Relaxed structures from a DFT study of Nb on Si's site at the Frank partial of interstitial type in Si (Fd-3m)

They can include metastable forms and reference structures, such as a clean host or a free molecule. Learned potentials proposed many of the starting structures, and made any amorphous part.

The defect in the dipole's cell (NbSi623, net moment 1 μB), relaxed in r2SCAN:
624
Lattice="20.0514 -20.3168 -0.0005 20.2121 20.3168 -0.0013 0 0 15.3992" pbc="T T T"
Si 25.36 -12.391 0.019
Si 18.649 -9.76 0.015
Si 14.106 -9.167 -0.001
Si 20.899 -9.01 0.041
Si 14.128 -6.774 0.047
Si 25.553 6.785 0.04
Si 18.796 9.021 0.039
Si 25.564 9.177 0
Si 21.042 9.771 0.017
Si 14.339 12.402 0.021
Si 25.379 -10.048 0.062
Si 27.664 -9.517 0.106
Si 27.657 -7.134 0.123
Si 20.922 -6.659 0.088
Si 29.921 -6.551 0.134
Si 23.202 -5.97 0.107
Si 16.363 -5.898 0.083
Si 23.243 -3.594 0.146
Si 16.378 -3.517 0.129
Si 11.794 -2.811 0.126
Si 18.657 -2.739 0.138
Si 21.032 2.749 0.131
Si 27.891 2.824 0.118
Si 23.309 3.53 0.119
Si 16.45 3.605 0.145
Si 23.321 5.91 0.066
Si 16.493 5.981 0.103
Si 9.781 6.562 0.133
Si 18.771 6.67 0.081
Si 12.044 7.146 0.122
Si 12.048 9.528 0.106
Si 14.329 10.058 0.06
Si 29.938 -4.154 0.177
Si 25.53 -2.884 0.171
Si 18.707 -0.367 0.199
Si 20.983 0.376 0.197
Si 14.163 2.899 0.174
Si 9.76 4.165 0.178
Si 25.518 -0.463 0.282
Si 14.171 0.479 0.291
Si 11.912 -0.293 0.43
Si 27.778 0.307 0.425
Si 8.303 -1.34 1.472
Si 31.391 1.35 1.467
Si 6.015 -1.136 1.595
Si 33.739 -1.114 1.648
Si 33.678 1.147 1.59
Si 19.749 -19.151 1.737
Si 35.849 -1.944 1.731
Si 5.957 1.125 1.652
Si 3.847 1.956 1.732
Si 37.815 1.979 1.723
Si 22.091 18.349 1.727
Si 19.944 19.156 1.741
Si 17.562 -15.997 1.824
Si 19.758 -15.209 1.839
Si 6.384 -4.769 1.839
Si 8.501 -3.635 1.841
Si 31.186 3.646 1.834
Si 33.303 4.779 1.832
Si 19.937 15.216 1.85
Si 22.131 16.008 1.832
Si 24.123 -16.061 1.861
Si 26.447 -13.252 1.941
Si 13.072 -13.212 1.86
Si 19.755 -12.878 1.878
Si 15.256 -12.236 1.877
Si 21.99 -12.145 1.914
Si 15.261 -9.88 1.92
Si 10.78 -9.578 1.877
Si 17.494 -9.025 1.927
Si 10.847 -7.198 1.887
Si 33.333 -4.729 1.895
Si 35.628 -4.244 1.865
Si 6.367 4.74 1.894
Si 28.828 7.207 1.881
Si 22.188 9.03 1.946
Si 28.865 9.586 1.882
Si 24.413 9.887 1.924
Si 17.705 12.156 1.918
Si 24.426 12.245 1.885
Si 19.939 12.885 1.895
Si 26.608 13.222 1.865
Si 13.254 13.262 1.944
Si 28.753 -10.438 2.029
Si 22.014 -9.81 1.961
Si 24.291 -9.182 1.988
Si 31.003 -7.488 2.043
Si 24.309 -6.819 2.027
Si 17.516 -6.663 2.003
Si 12.972 -6.033 1.974
Si 19.778 -5.885 2.017
Si 12.963 -3.596 2.039
Si 26.722 3.606 2.033
Si 19.911 5.892 2.009
Si 26.709 6.043 1.967
Si 22.172 6.668 1.988
Si 15.388 6.829 2.025
Si 8.699 7.499 2.042
Si 15.412 9.192 1.988
Si 17.685 9.82 1.962
Si 10.964 10.449 2.031
Si 26.589 -6.199 2.052
Si 26.624 -3.791 2.086
Si 19.81 -3.521 2.058
Si 28.902 -3.146 2.137
Si 22.099 -2.79 2.074
Si 15.225 -2.74 2.061
Si 22.122 -0.413 2.129
Si 17.568 0.419 2.132
Si 24.463 2.747 2.05
Si 17.593 2.796 2.073
Si 10.793 3.158 2.139
Si 19.88 3.528 2.052
Si 13.07 3.804 2.088
Si 13.108 6.211 2.051
Si 15.302 -0.342 2.185
Si 24.388 0.351 2.179
Si 28.814 -0.708 2.425
Si 10.878 0.72 2.428
Si 8.827 -0.069 3.334
Si 30.865 0.079 3.329
Si 5.04 -1.929 3.542
Si 34.654 1.937 3.537
Si 32.538 -1.586 3.567
Si 2.886 -1.161 3.642
Si 36.809 1.171 3.637
Si 7.155 1.596 3.573
Si 20.765 -18.354 3.665
Si 36.847 -1.142 3.656
Si 2.852 1.151 3.656
Si 34.507 4.226 3.747
Si 18.933 18.356 3.673
Si 20.841 -16.017 3.751
Si 23.053 -15.265 3.788
Si 16.463 -15.233 3.755
Si 23.084 -12.951 3.834
Si 16.424 -12.912 3.796
Si 18.641 -12.115 3.804
Si 11.915 -10.241 3.8
Si 18.655 -9.777 3.823
Si 14.062 -9.173 3.825
Si 9.701 -6.543 3.803
Si 5.182 -4.218 3.755
Si 9.725 -4.152 3.788
Si 32.25 -3.871 3.816
Si 7.447 3.882 3.817
Si 29.959 4.161 3.781
Si 29.975 6.551 3.796
Si 32.106 7.712 3.785
Si 27.729 10.245 3.813
Si 21.048 12.112 3.824
Si 27.779 12.61 3.794
Si 23.26 12.92 3.806
Si 16.616 12.961 3.84
Si 23.226 15.241 3.763
Si 16.646 15.275 3.794
Si 18.861 16.014 3.77
Si 25.364 -12.393 3.866
Si 25.398 -10.05 3.898
Si 27.676 -9.517 3.949
Si 20.899 -9.01 3.888
Si 14.125 -6.78 3.897
Si 20.922 -6.662 3.937
Si 16.367 -5.913 3.938
Si 23.322 5.91 3.916
Si 18.771 6.669 3.93
Si 25.555 6.785 3.89
Si 18.796 9.02 3.89
Si 25.571 9.177 3.851
Si 21.042 9.771 3.868
Si 14.325 10.059 3.91
Si 14.338 12.403 3.87
Si 27.658 -7.134 3.972
Si 29.921 -6.551 3.983
Si 23.202 -5.972 3.957
Si 29.938 -4.154 4.027
Si 23.243 -3.596 3.996
Si 16.38 -3.527 3.98
Si 25.529 -2.885 4.021
Si 11.796 -2.813 3.974
Si 18.659 -2.746 3.989
Si 18.708 -0.372 4.049
Si 20.982 0.375 4.047
Si 21.032 2.747 3.981
Si 27.89 2.824 3.967
Si 14.164 2.895 4.022
Si 23.309 3.529 3.969
Si 16.45 3.603 3.994
Si 9.759 4.166 4.028
Si 16.493 5.98 3.953
Si 9.779 6.563 3.983
Si 12.042 7.147 3.972
Si 12.041 9.529 3.955
Si 25.518 -0.463 4.132
Si 14.173 0.473 4.136
Si 11.913 -0.295 4.278
Si 27.777 0.306 4.275
Si 8.302 -1.34 5.322
Si 31.389 1.349 5.316
Si 6.015 -1.136 5.445
Si 33.676 1.144 5.438
Si 33.738 -1.116 5.498
Si 5.955 1.126 5.503
Si 19.75 -19.144 5.591
Si 35.849 -1.943 5.582
Si 3.846 1.957 5.583
Si 37.814 1.98 5.573
Si 22.091 18.35 5.577
Si 19.944 19.161 5.593
Si 24.121 -16.06 5.713
Si 17.561 -15.995 5.674
Si 19.765 -15.225 5.674
Si 13.064 -13.217 5.707
Si 19.765 -12.901 5.709
Si 15.241 -12.244 5.719
Si 15.196 -9.891 5.74
Si 10.792 -9.579 5.737
Si 17.402 -9.052 5.668
Si 10.848 -7.199 5.738
Si 6.385 -4.769 5.689
Si 33.332 -4.728 5.745
Si 35.627 -4.243 5.715
Si 8.502 -3.636 5.69
Si 31.182 3.644 5.683
Si 6.365 4.741 5.745
Si 33.298 4.774 5.68
Si 28.831 7.207 5.733
Si 28.874 9.586 5.737
Si 24.427 12.245 5.735
Si 19.938 12.885 5.745
Si 26.61 13.221 5.715
Si 19.937 15.216 5.7
Si 22.131 16.009 5.682
Si 26.447 -13.25 5.793
Si 21.994 -12.151 5.762
Si 22.056 -9.817 5.778
Si 24.322 -9.183 5.822
Si 12.97 -6.034 5.823
Si 26.711 6.044 5.818
Si 22.173 6.668 5.838
Si 22.189 9.03 5.795
Si 15.41 9.192 5.837
Si 17.684 9.82 5.811
Si 24.416 9.887 5.773
Si 17.705 12.156 5.768
Si 13.254 13.263 5.794
Si 28.748 -10.437 5.883
Si 31.003 -7.487 5.893
Si 24.31 -6.817 5.879
Si 17.521 -6.683 5.869
Si 26.591 -6.198 5.902
Si 19.785 -5.9 5.872
Si 26.627 -3.789 5.936
Si 12.964 -3.597 5.889
Si 19.81 -3.532 5.91
Si 22.099 -2.792 5.925
Si 15.225 -2.739 5.908
Si 24.464 2.747 5.9
Si 17.593 2.796 5.922
Si 19.88 3.528 5.902
Si 26.723 3.607 5.883
Si 13.07 3.802 5.936
Si 19.912 5.892 5.858
Si 13.108 6.21 5.9
Si 15.387 6.828 5.874
Si 8.698 7.499 5.892
Si 10.961 10.449 5.883
Si 28.904 -3.145 5.987
Si 22.122 -0.414 5.979
Si 15.302 -0.342 6.033
Si 17.568 0.419 5.98
Si 24.388 0.351 6.029
Si 10.793 3.158 5.988
Si 28.815 -0.706 6.275
Si 10.878 0.719 6.277
Si 8.827 -0.069 7.184
Si 30.866 0.08 7.181
Si 5.037 -1.926 7.392
Si 32.539 -1.585 7.419
Si 7.156 1.597 7.422
Si 34.651 1.932 7.386
Si 20.761 -18.337 7.521
Si 2.883 -1.156 7.492
Si 36.847 -1.14 7.507
Si 2.846 1.157 7.508
Si 36.81 1.174 7.489
Si 18.932 18.357 7.522
Si 20.833 -15.993 7.612
Si 23.051 -15.26 7.64
Si 16.45 -15.239 7.603
Si 16.398 -12.919 7.643
Si 18.62 -12.162 7.614
Si 5.181 -4.216 7.604
Si 9.725 -4.152 7.638
Si 29.962 4.164 7.633
Si 34.497 4.218 7.597
Si 29.981 6.554 7.648
Si 32.114 7.716 7.64
Si 27.779 12.61 7.644
Si 23.226 15.242 7.613
Si 16.645 15.275 7.643
Si 18.861 16.014 7.62
Si 23.085 -12.946 7.686
Si 25.365 -12.39 7.719
Si 11.938 -10.236 7.663
Si 14.094 -9.164 7.695
Si 21.097 -8.977 7.747
Si 14.124 -6.774 7.747
Si 9.702 -6.543 7.653
Si 32.25 -3.87 7.667
Si 7.447 3.882 7.667
Si 25.556 6.785 7.74
Si 18.796 9.02 7.739
Si 25.571 9.177 7.701
Si 21.043 9.771 7.717
Si 27.73 10.246 7.664
Si 21.049 12.112 7.674
Si 14.337 12.403 7.72
Si 23.261 12.92 7.656
Si 16.616 12.961 7.69
Si 25.386 -10.047 7.762
Nb 18.667 -9.649 7.756
Si 27.668 -9.516 7.805
Si 27.658 -7.133 7.823
Si 20.944 -6.636 7.8
Si 29.921 -6.55 7.833
Si 16.36 -5.905 7.786
Si 23.22 -5.95 7.813
Si 23.256 -3.579 7.848
Si 16.378 -3.524 7.826
Si 11.796 -2.813 7.823
Si 18.658 -2.744 7.836
Si 21.032 2.748 7.831
Si 27.893 2.827 7.818
Si 23.31 3.53 7.818
Si 16.45 3.604 7.843
Si 23.322 5.91 7.766
Si 16.493 5.98 7.802
Si 9.779 6.563 7.833
Si 18.771 6.669 7.78
Si 12.043 7.146 7.821
Si 12.041 9.528 7.804
Si 14.324 10.059 7.759
Si 29.938 -4.153 7.877
Si 25.54 -2.874 7.871
Si 18.708 -0.37 7.898
Si 20.983 0.375 7.896
Si 14.164 2.896 7.87
Si 9.759 4.166 7.878
Si 25.523 -0.455 7.982
Si 14.173 0.474 7.984
Si 11.913 -0.295 8.127
Si 27.781 0.312 8.125
Si 8.302 -1.34 9.171
Si 31.391 1.351 9.167
Si 6.014 -1.135 9.294
Si 33.738 -1.115 9.35
Si 33.678 1.146 9.292
Si 19.749 -19.143 9.44
Si 35.849 -1.943 9.432
Si 5.956 1.127 9.352
Si 3.847 1.959 9.433
Si 37.816 1.99 9.422
Si 22.09 18.351 9.427
Si 19.944 19.162 9.442
Si 17.562 -15.982 9.522
Si 19.756 -15.179 9.537
Si 6.384 -4.768 9.539
Si 8.502 -3.635 9.54
Si 31.185 3.647 9.535
Si 33.302 4.78 9.533
Si 19.937 15.217 9.549
Si 22.131 16.01 9.531
Si 24.12 -16.058 9.563
Si 13.072 -13.21 9.562
Si 26.447 -13.25 9.644
Si 19.754 -12.837 9.577
Si 15.254 -12.232 9.582
Si 21.999 -12.133 9.612
Si 15.211 -9.877 9.638
Si 10.794 -9.578 9.59
Si 10.848 -7.198 9.588
Si 33.333 -4.728 9.595
Si 35.628 -4.243 9.565
Si 6.365 4.742 9.595
Si 28.832 7.208 9.583
Si 22.189 9.03 9.645
Si 28.875 9.587 9.588
Si 24.416 9.887 9.622
Si 17.705 12.156 9.617
Si 24.427 12.245 9.584
Si 19.939 12.885 9.594
Si 26.61 13.222 9.564
Si 13.254 13.263 9.644
Si 28.748 -10.437 9.734
Si 22.083 -9.802 9.697
Si 24.342 -9.177 9.715
Si 31.003 -7.487 9.743
Si 24.319 -6.813 9.732
Si 17.493 -6.609 9.738
Si 12.969 -6.031 9.675
Si 19.776 -5.879 9.726
Si 12.963 -3.594 9.739
Si 26.724 3.608 9.733
Si 19.912 5.892 9.708
Si 26.712 6.045 9.668
Si 13.108 6.21 9.749
Si 22.173 6.668 9.687
Si 15.387 6.828 9.723
Si 8.699 7.5 9.743
Si 15.41 9.192 9.686
Si 17.684 9.82 9.66
Si 10.961 10.449 9.733
Si 17.386 -8.951 9.794
Si 26.597 -6.194 9.753
Si 26.63 -3.786 9.787
Si 19.812 -3.516 9.759
Si 28.906 -3.142 9.838
Si 22.101 -2.784 9.775
Si 15.224 -2.734 9.758
Si 22.124 -0.409 9.83
Si 17.569 0.421 9.829
Si 24.465 2.749 9.751
Si 17.593 2.797 9.771
Si 10.793 3.158 9.837
Si 19.88 3.529 9.751
Si 13.07 3.803 9.786
Si 15.301 -0.339 9.882
Si 24.39 0.354 9.88
Si 28.816 -0.704 10.125
Si 10.878 0.719 10.127
Si 8.828 -0.069 11.033
Si 30.867 0.082 11.031
Si 5.037 -1.925 11.241
Si 34.656 1.942 11.237
Si 32.539 -1.584 11.27
Si 2.882 -1.155 11.342
Si 36.812 1.176 11.336
Si 7.156 1.597 11.272
Si 20.761 -18.334 11.367
Si 36.847 -1.138 11.355
Si 2.846 1.159 11.357
Si 34.51 4.231 11.447
Si 18.932 18.357 11.371
Si 20.831 -15.99 11.458
Si 23.051 -15.259 11.49
Si 16.466 -15.223 11.456
Si 16.427 -12.901 11.499
Si 23.082 -12.946 11.535
Si 18.637 -12.086 11.511
Si 11.924 -10.236 11.524
Si 9.701 -6.542 11.503
Si 5.181 -4.215 11.454
Si 9.725 -4.151 11.488
Si 32.251 -3.869 11.517
Si 7.447 3.882 11.517
Si 29.962 4.163 11.484
Si 29.979 6.553 11.499
Si 32.112 7.716 11.492
Si 27.73 10.246 11.514
Si 21.049 12.111 11.523
Si 27.779 12.611 11.494
Si 23.26 12.92 11.505
Si 16.616 12.961 11.539
Si 23.225 15.242 11.462
Si 16.646 15.275 11.493
Si 18.861 16.014 11.469
Si 25.364 -12.39 11.57
Si 25.408 -10.048 11.629
Si 18.655 -9.747 11.598
Si 14.074 -9.162 11.567
Si 20.909 -9.001 11.592
Si 14.123 -6.766 11.6
Si 20.926 -6.653 11.641
Si 23.322 5.911 11.616
Si 18.771 6.669 11.629
Si 25.556 6.786 11.59
Si 18.795 9.02 11.588
Si 25.571 9.178 11.55
Si 21.042 9.771 11.565
Si 14.325 10.059 11.609
Si 14.338 12.402 11.57
Si 27.684 -9.516 11.665
Si 27.661 -7.133 11.674
Si 29.923 -6.549 11.684
Si 23.206 -5.966 11.658
Si 16.348 -5.857 11.655
Si 29.939 -4.152 11.728
Si 23.246 -3.591 11.696
Si 16.37 -3.489 11.692
Si 25.532 -2.882 11.721
Si 11.796 -2.812 11.674
Si 18.657 -2.733 11.688
Si 18.708 -0.363 11.749
Si 20.984 0.379 11.747
Si 21.033 2.751 11.681
Si 27.892 2.825 11.668
Si 14.164 2.896 11.721
Si 23.31 3.531 11.668
Si 16.45 3.604 11.693
Si 9.759 4.166 11.727
Si 16.493 5.98 11.651
Si 9.78 6.563 11.683
Si 12.043 7.146 11.671
Si 12.042 9.528 11.655
Si 25.519 -0.461 11.832
Si 14.173 0.475 11.835
Si 11.913 -0.294 11.978
Si 27.779 0.308 11.975
Si 8.302 -1.339 13.02
Si 31.392 1.352 13.017
Si 6.014 -1.135 13.144
Si 33.68 1.149 13.14
Si 33.739 -1.112 13.198
Si 5.956 1.126 13.202
Si 19.75 -19.143 13.288
Si 35.849 -1.942 13.28
Si 3.847 1.958 13.282
Si 37.815 1.983 13.273
Si 22.09 18.351 13.276
Si 19.944 19.162 13.291
Si 24.12 -16.06 13.412
Si 17.561 -15.992 13.374
Si 19.756 -15.198 13.39
Si 13.075 -13.209 13.411
Si 19.753 -12.867 13.429
Si 15.258 -12.23 13.429
Si 10.785 -9.577 13.446
Si 10.846 -7.197 13.44
Si 6.384 -4.768 13.388
Si 33.333 -4.728 13.445
Si 35.628 -4.242 13.414
Si 8.502 -3.635 13.389
Si 31.187 3.648 13.384
Si 6.365 4.74 13.445
Si 33.305 4.782 13.382
Si 28.83 7.208 13.434
Si 28.868 9.587 13.441
Si 24.426 12.245 13.434
Si 19.939 12.885 13.444
Si 26.609 13.223 13.414
Si 19.937 15.216 13.399
Si 22.131 16.009 13.381
Si 26.447 -13.251 13.494
Si 21.989 -12.141 13.462
Si 15.266 -9.873 13.47
Si 22.016 -9.806 13.513
Si 24.294 -9.18 13.54
Si 17.498 -9.011 13.512
Si 12.967 -6.03 13.528
Si 26.711 6.044 13.518
Si 22.172 6.669 13.537
Si 22.187 9.03 13.494
Si 15.412 9.192 13.536
Si 17.685 9.82 13.51
Si 24.413 9.887 13.471
Si 17.705 12.155 13.467
Si 13.255 13.263 13.495
Si 28.756 -10.438 13.59
Si 31.004 -7.487 13.593
Si 24.311 -6.816 13.578
Si 17.514 -6.649 13.552
Si 26.591 -6.197 13.602
Si 19.779 -5.879 13.568
Si 26.626 -3.79 13.636
Si 12.961 -3.591 13.592
Si 19.811 -3.516 13.608
Si 22.1 -2.786 13.624
Si 15.217 -2.719 13.619
Si 24.464 2.748 13.6
Si 17.593 2.799 13.622
Si 19.88 3.53 13.602
Si 26.723 3.607 13.583
Si 13.071 3.802 13.636
Si 19.912 5.893 13.558
Si 13.109 6.21 13.599
Si 15.388 6.828 13.573
Si 8.699 7.499 13.593
Si 10.967 10.449 13.587
Si 28.903 -3.145 13.687
Si 22.123 -0.41 13.679
Si 15.298 -0.329 13.739
Si 17.568 0.424 13.682
Si 24.389 0.352 13.729
Si 10.793 3.158 13.687
Si 28.815 -0.706 13.974
Si 10.878 0.72 13.977
Si 8.828 -0.07 14.883
Si 30.867 0.081 14.879
Si 5.038 -1.927 15.091
Si 32.539 -1.584 15.118
Si 7.157 1.596 15.121
Si 34.655 1.94 15.087
Si 20.762 -18.342 15.218
Si 2.884 -1.158 15.192
Si 36.847 -1.141 15.205
Si 2.848 1.155 15.206
Si 36.81 1.172 15.186
Si 18.932 18.355 15.22
Si 20.834 -16 15.308
Si 23.05 -15.261 15.339
Si 16.465 -15.228 15.306
Si 16.428 -12.907 15.348
Si 5.181 -4.216 15.304
Si 9.723 -4.15 15.339
Si 29.963 4.162 15.332
Si 34.509 4.229 15.297
Si 29.98 6.553 15.347
Si 32.114 7.716 15.339
Si 27.776 12.611 15.344
Si 23.225 15.242 15.312
Si 16.646 15.275 15.342
Si 18.862 16.013 15.319
Si 23.08 -12.947 15.384
Si 18.642 -12.1 15.361
Si 11.943 -10.237 15.363
Si 9.698 -6.54 15.354
Si 32.25 -3.87 15.366
Si 7.449 3.881 15.366
Si 27.718 10.246 15.362
Si 21.048 12.112 15.373
Si 23.26 12.92 15.355
Si 16.617 12.961 15.389
